Calculated properties

According to TPSS, FeMn4Ta5 (P4/mmm, tetragonal) (external pressure of 16 GPa) has a net spin moment of 0.1 μB per atom.

According to r2SCAN0, CrLiS2 (P-3m1, trigonal) (in the unit cell of LiCrSe2) has a net spin moment of 0.8 μB per atom.

At the SCAN+rVV10 level, AlFe2Ir2SnTi2 (P-4m2, tetragonal) (uniaxial [110] strain of -1%) shows a net spin moment of 0.1 μB per atom.

According to r2SCAN+rVV10, AgCrP2S6 (P2/c, monoclinic) (uniaxial [001] strain of +2.4%) (remark: not the ground state) has a net spin moment of 0.3 μB per atom.

At the PBEsol level, Ca2RhZnO6 (C2/m) (at 10 GPa) (remark: doubtful: two programs disagree under PBEsol) shows a net spin moment of 0.2 μB per atom.

At the r2SCAN level, LiCoFeO3 (C2) shows a net spin moment of 0.2 μB per atom.

According to WC, Cr4Zn2CAs (P-3m1) has a net spin moment of 0.0 μB per atom.

At the LDA level, PdRu6Sn4 (P3m1, trigonal) (external pressure of 9 GPa) shows a net spin moment of 0.0 μB per atom.

At the LDA (VWN) level, Cu3NiPt2 (Pmmm, orthorhombic) shows a net spin moment of 0.1 μB per atom.

According to LDA, L12-ordered Fe3Pt (+1% equibiaxial strain in (111), other strain components zero) has a net spin moment of 2.1 μB per atom. Experiment gives unstrained Fe3Pt (Cu3Au type, Pm-3m) a saturation moment per atom of 2.24 μB (0 K, ordered state).

At the HSEsol level, Cr4LaSe8 (R-3m, rhombohedral) (FM spin arrangement) shows a net spin moment of 0.9 μB per atom.

At the r2SCAN level, Co3Fe3MnPt (Pmm2, orthorhombic) (+1.6% (010) biaxial strain) shows a net spin moment of 2.3 μB per atom.

At the r2SCAN level, SmScP2 (R-3m) shows a net spin moment of 1.3 μB per atom.

According to PBEsol, Bi2Mn6Ni (P-62m, hexagonal) (remark: doubtful) has a net spin moment of 0.0 μB per atom.

At the HSE06 level, CoF3K (P4/mmm, tetragonal) (uniaxial [001] strain of -0.75%) shows a net spin moment of 0.0 μB per atom.

At the WC level, Bi2CaMn2 (P-3m1, trigonal) (remark: not the ground state) shows a net spin moment of 1.8 μB per atom.

At the rev-vdW-DF2 level, CuO6Sn3Zn2 (Cmm2, orthorhombic) shows a net spin moment of 0.1 μB per atom.

According to r2SCAN, ErFeGa5 (P4/mmm, tetragonal) has a net spin moment of 0.5 μB per atom.

According to OFR2, Co3Ni (P63/mmc) (-2.4% uniaxial strain along [1-100]) has a net spin moment of 1.4 μB per atom.

According to PBEsol, S2Sm (P2_1/c, monoclinic) has a net spin moment of 1.7 μB per atom.

At the r2SCAN level, Al2Pd5U (I4/mmm, tetragonal) (+2.25% (110) biaxial strain) shows a net spin moment of 0.3 μB per atom.

At the HSE06 level, WCrSi4C6 (P3m1) (+2.4% biaxial strain in the (0001) plane) shows a net spin moment of 0.2 μB per atom.

According to WC, BaCuF6 (R-3m, rhombohedral) has a net spin moment of 0.1 μB per atom.

At the mBEEF level, Au6Fe2Ni (C2/m, monoclinic) shows a net spin moment of 0.8 μB per atom.